DFT results

With DFT-PBEsol, we obtain for the band of the O-H stretch of weakly hydrogen-bonded OH bonded to Si (4 modes per cell) at the reacting site before the step O-H* + MoOCl4 → O-MoOCl3* + HCl on low-cristobalite SiO$_{2}$(101) (single-silanol coverage: 4.9 nm⁻²) (supercell cross-section 1.6 nm²) (remark: not checked against measurements; rough, from few k-points) a per-cell infrared absorption intensity summed over x and y in the surface plane of 2100 km/mol.
With rev-vdW-DF2, we obtain for the band of the bend of NH bonded to two Si (the 2nd highest in wavenumber of 3 such; one mode per cell) at the reacting site after the step N-H* + SiMe2(NMe2)2 → N-SiMe2(NMe2)* + HNMe2 on β-Si3N4(0001) with 6.0 NH2 and 6.0 NH per nm² (1.5 nm² cell) (remark: not checked against measurements; the product may have lower forms) a surface-normal component of the infrared intensity per cell of 0.0 km/mol.
With rev-vdW-DF2, we obtain for the band of the symmetric C-H stretch of CH3 bonded to Si (3 modes per cell) at the reacting site after the step Si-H* + SiMe3(NMe2) → Si-SiMe3* + HNMe2 on H/Si(100)-(2×1) at 1 ML coverage (one H on each dimerized Si) (supercell cross-section 1.2 nm²) (remark: not checked against measurements; the product may have lower forms) a surface-normal component of the infrared intensity per cell of 5.6 km/mol.